Calculated properties

amorphous InGaZnO4, O atom (bonded to 3 In; 3.06 Å from the defect) at interstitial H (charge -1; as H on metal; nearest metals Zn at 1.6 Å, In at 2.1 Å, Zn at 2.8 Å, In at 3.0 Å and Ga at 3.3 Å)
functional: HSE06 on r2SCAN geometries
remark: such values missed their lab check; a learned potential made the glass; usually not the lowest form at this charge
quadrupole coupling C_Q of ¹⁷O: 5.02 MHz